Calculated properties

compound & space group & system & method & remark & volume that one added He atom takes up [Å³] \\
\hline
MoZn$_7$ & Fm$\bar{3}$m, No. 225 & helium in an interstitial position (He$_\text{i}$) & r²SCAN & with one Zn atom pushed out of its site & 13.3 \\